First-principles data

1. reaction of [Zn(H2O)6]²⁺ with HPO4²⁻ in water to give [Zn(HPO4)(H2O)5] and H2O, ligand, in any protonation state: phosphate: ωB97M-V/SMD//B3LYP-D4 with 12 explicit outer waters plus a DLPNO-CCSD(T) correction found without them (remark: the same calculation in ωB97M-V/SMD missed its lab check; the method's mean absolute error on like measurements is 2.3 log units) log10 of the stability constant at 25 °C 5.7
2. the aqueous equilibrium [Al(H2O)6]³⁺ + H2P2O7²⁻ ⇌ [Al(H2P2O7)(H2O)5]⁺ + H2O, ligand, in any protonation state: pyrophosphate: ωB97M-V/SMD//B3LYP-D4 with no outer waters (remark: this method missed its lab check; the method's mean absolute error on like measurements is 8.1 log units) log10 of the stability constant at 25 °C 17.8, standard Gibbs free energy change for the reaction at 25 °C -101.7 kJ/mol
3. reaction [Al(H2O)6]³⁺ + C2H6O7P2²⁻ ⇌ [Al(C2H6O7P2)(H2O)5]⁺ + H2O in aqueous solution, ligand, in any protonation state: 1-hydroxyethane-1,1-diphosphonate: ωB97M-V/C-PCM//B3LYP-D4 with no outer waters (remark: the same calculation in ωB97M-V/SMD missed its lab check) log10 of the stability constant at 25 °C 32.6
4. displacement of one H2O from [Mg(H2O)6]²⁺(aq) by NO3⁻(aq) to form [Mg(NO3)(H2O)5]⁺(aq), ligand, in any protonation state: nitrate: r2SCAN-D4/SMD//B3LYP-D4 with no outer waters (remark: the same calculation in ωB97M-V/SMD missed its lab check; the method's mean absolute error on like measurements is 8.8 log units) log10 of the stability constant at 25 °C 0.9
5. reaction [Cu(H2O)6]²⁺(aq) + F⁻(aq) ⇌ [CuF(H2O)5]⁺(aq) + H2O: r2SCAN-D4/SMD//B3LYP-D4 with no outer waters (remark: the same calculation in ωB97M-V/SMD missed its lab check; the method's mean absolute error on like measurements is 8.8 log units) log10 of the stability constant at 25 °C 17.6
6. aqueous-phase conversion of [Ru(H2O)6]³⁺ to [Ru(C2H8N2)(H2O)4]³⁺ by uptake of neutral C2H8N2 and loss of 2 H2O, ligand, in any protonation state: ethylenediamine: LC-ωPBE-D3(BJ)/SMD//B3LYP-D4 with no outer waters (remark: the same calculation in ωB97M-V/SMD missed its lab check; the method's mean absolute error on like measurements is 8.8 log units) log10 of the stability constant at 25 °C 31.1
7. ligand exchange reaction [Co(H2O)6]³⁺ + NO3⁻ → [Co(NO3)(H2O)5]²⁺ + H2O in water, ligand, in any protonation state: nitrate: ωB97M-V/SMD//B3LYP-D4 with 12 explicit outer waters (remark: this method missed its lab check; the method's mean absolute error on like measurements is 1.8 log units) log10 of the stability constant at 25 °C 1.3, standard Gibbs free energy change for the reaction at 25 °C -7.2 kJ/mol
8. aqueous-phase ligand substitution [Cu(H2O)6]²⁺ + C2H2N3⁻ → [Cu(C2H2N3)(H2O)4]⁺ + 2 H2O, ligand, in any protonation state: 1,2,3-triazole: PBE0-D3(BJ)/SMD//B3LYP-D4 with no outer waters (remark: the same calculation in ωB97M-V/SMD missed its lab check; the method's mean absolute error on like measurements is 8.8 log units) log10 of the stability constant at 25 °C 15.6
9. conversion of [Cu(C2H8N2)(H2O)3]²⁺ to [Cu(C2H8N2)2(H2O)]²⁺ in water with uptake of one C2H8N2 and loss of 2 H2O, ligand, in any protonation state: ethylenediamine: r2SCAN-D4/SMD//B3LYP-D4 with 12 explicit outer waters (remark: the same calculation in ωB97M-V/SMD missed its lab check; the method's mean absolute error on like measurements is 1.9 log units; a structure keeps a stray imaginary mode) log10 of the stability constant at 25 °C 10.6
10. displacement of H2O from neutral [AlF3(H2O)3] by F⁻ in water to give the [AlF4(H2O)2]⁻ anion: LC-ωPBE-D3(BJ)/SMD//B3LYP-D4 with no outer waters (remark: the same calculation in ωB97M-V/SMD missed its lab check; the method's mean absolute error on like measurements is 8.8 log units) log10 of the stability constant at 25 °C 14.9
11. ligand exchange reaction [In(H2O)6]³⁺ + CH3S⁻ → [In(CH3S)(H2O)5]²⁺ + H2O in water, ligand, in any protonation state: methanethiolate: LC-ωPBE-D3(BJ)/SMD//B3LYP-D4 with no outer waters (remark: the same calculation in ωB97M-V/SMD missed its lab check; the method's mean absolute error on like measurements is 8.8 log units) log10 of the stability constant at 25 °C 26.2
12. formation of [Ga(C2H4NO2)(H2O)4]²⁺ and 2 H2O from [Ga(H2O)6]³⁺ and C2H4NO2⁻ in aqueous solution, ligand, in any protonation state: acetohydroxamate: r2SCAN-D4/SMD//B3LYP-D4 with 12 explicit outer waters (remark: the same calculation in ωB97M-V/SMD missed its lab check; the method's mean absolute error on like measurements is 1.9 log units) log10 of the stability constant at 25 °C 11.9
13. reaction [Ru(H2O)6]³⁺ + H2P2O7²⁻ ⇌ [Ru(H2P2O7)(H2O)5]⁺ + H2O in aqueous solution, ligand, in any protonation state: pyrophosphate: ωB97M-V/SMD//B3LYP-D4 with no outer waters (remark: this method missed its lab check; the method's mean absolute error on like measurements is 8.1 log units) log10 of the stability constant at 25 °C 20.0, standard Gibbs free energy change for the reaction at 25 °C -114.3 kJ/mol
14. reaction [RuF(H2O)5]²⁺(aq) + F⁻(aq) ⇌ [RuF2(H2O)4]⁺(aq) + H2O: LC-ωPBE-D3(BJ)/SMD//B3LYP-D4 with no outer waters (remark: the same calculation in ωB97M-V/SMD missed its lab check; the method's mean absolute error on like measurements is 8.8 log units) log10 of the stability constant at 25 °C 17.5
15. the aqueous equilibrium [Cd(H2O)7]²⁺ + C5H7O2⁻ ⇌ [Cd(C5H7O2)(H2O)4]⁺ + 3 H2O, ligand, in any protonation state: acetylacetonate: r2SCAN-D4/SMD//B3LYP-D4 with 12 explicit outer waters (remark: the same calculation in ωB97M-V/SMD missed its lab check; the method's mean absolute error on like measurements is 1.9 log units) log10 of the stability constant at 25 °C 6.0
16. displacement of one H2O from aqueous [Ga(H2O)6]³⁺ by I⁻ to form [GaI(H2O)5]²⁺: r2SCAN-D4/SMD//B3LYP-D4 with 12 explicit outer waters (remark: the same calculation in ωB97M-V/SMD missed its lab check; the method's mean absolute error on like measurements is 1.9 log units) log10 of the stability constant at 25 °C -6.5